Calculated properties

r²SCAN+rVV10 gives AgCuCdSnSe4(110) surface [I-4] a specific surface energy of 0.53 J/m2. r²SCAN gives Nb4Co4Si7 [I4/mmm] a formation energy from the elements of -0.64 eV/atom.